DFT results

formula; symmetry; functional; remark; electron-phonon resistivity ρ_e-ph at T = 295 K [μΩ cm]; phonon-limited electron mean free path at 295 K, calculated as ρλ divided by the phonon-limited resistivity [nm]
Ca1 Pb3; No. 221; PBEsol + Boltzmann transport with electron-phonon scattering; "the same calculation in r2SCAN missed its lab check; the lattice has imaginary phonons at 295 K in one or more functionals; may not be converged"; 21.4; 10.4